Computed values

Compound  System  Theory  Remark  Result
bare (100) face of TiN  reaction HfCl4 → HfCl3* + Cl* at a full inhibitor layer of butanal (bound by butanal → C4H7O* + ½ H2; 5.6 per nm²), less one molecule per cell,, A = 1.78 nm² per cell  rev-vdW-DF2//r2SCAN+rVV10  not checked against measurements; from a constrained structure, not a true saddle; other bonds change too; the top may be a constrained point on the way into the layer  ΔE‡ relative to the separated reactants 0.37 eV; E$_{TS}$(inhibited) − E$_{TS}$(uninhibited), each at its best site 2.04 eV
non-crystalline SiO$_2$ with 4.1 surface OH groups per square nanometer  reaction O-[C5H10F3Si]* + HfCl4 → O-HfCl3* + [C5H10F3Si]Cl at a full inhibitor layer of (dimethylamino)dimethyl(3,3,3-trifluoropropyl)silane (bound by SiMe2(C2H4CF3)(NMe2) + H* → SiC5H10F3* + C2H7N; 2.1 per nm²), less one molecule per cell,, supercell area 1.45 nm², p$_{gas}$ = 10 Pa  transition-state theory on HSE06-D3(BJ)//r2SCAN+rVV10  not checked against measurements; one patch of a glass that a learned potential made; the slab has a lower form; with estimated vibrations  lg(k/s⁻¹) for the reaction starting from the adsorbed state, 250 °C 0.5
non-crystalline HfO$_2$ with 6.7 surface OH groups per square nanometer  reaction O-[C3H9Si]* + LaCp3 → O-La(C5H5)2* + [C3H9Si]C5H5 (LaCp3 = tris(cyclopentadienyl)lanthanum) at a full inhibitor layer of (dimethylamino)trimethylsilane (bound by SiMe3(NMe2) + H* → SiC3H9* + C2H7N; 2.5 per nm²), less one molecule per cell,, A = 1.19 nm² per cell  ωB97M-V//r2SCAN+rVV10  not checked against measurements; a spectator ligand has slipped on or left its metal; one patch of a glass that a learned potential made  ΔE‡ relative to the separated reactants 1.14 eV; E$_a$ from the adsorbed state 2.62 eV
bare Cu(111)  bis(hexafluoroacetylacetonato)copper adsorbed on a full inhibitor layer of butanethiol (bound by BuSH → C4H9S* + ½ H2; 6.1 per nm²), less one molecule per cell,, 1.48 nm² cell  r2SCAN+rVV10  the adsorbed precursor is ionized, so this holds only at about one per cell  shortest distance from the molecule's Cu to an inhibitor's H 2.71 Å; h(Cu) of the precursor above the uppermost heavy atom of the unperturbed layer 2.6 Å; total Bader charge of the adsorbed molecule -0.43 e
bare W(110)  reaction HfCp(NMe2)3 → C11H22HfN3* + H* (by C-H scission; HfCp(NMe2)3 = (cyclopentadienyl)tris(dimethylamido)hafnium) at a full inhibitor layer of butanethiol (bound by BuSH → C4H9S* + ½ H2; 6.1 per nm²), 1.48 nm² cell  r2SCAN+rVV10  not checked against measurements; from a constrained structure, not a true saddle  ΔE‡ relative to the separated reactants 8.25 eV; E$_a$ from the adsorbed state 8.78 eV; E$_{TS}$(inhibited) − E$_{TS}$(uninhibited), each at its best site 11.46 eV
clean Ru(0001)  reaction Ru(EtCp)2 → C14H17Ru* + H* (by C-H scission; Ru(EtCp)2 = bis(ethylcyclopentadienyl)ruthenium) at a full inhibitor layer of CF3C2H4SH (bound by CF3C2H4SH → C3H4SF3* + ½ H2; 5.7 per nm²), less one molecule per cell,, A = 1.57 nm² per cell  rev-vdW-DF2//r2SCAN+rVV10  not checked against measurements; the reference layer relaxed to a lower form  ΔE‡ relative to the separated reactants 1.36 eV; E$_a$ from the adsorbed state 1.99 eV; E$_{TS}$(inhibited) − E$_{TS}$(uninhibited), each at its best site 3.20 eV; reaction energy from the separated reactants to the adsorbed products 0.96 eV